Computed values

r2SCAN+D3(BJ) run on GeSe₂ (germanium diselenide) (space group P3̄m1), ultrathin sheet, 4 monolayers finished: EA = 5.78 eV
DFT (PBE) run on tetragonal WO3 (space group P4/ncc), (100) surface, 13.2 Å film finished: EA = 7.45 eV; vs experiment: WO3 (P21/c): electron affinity 6.4 eV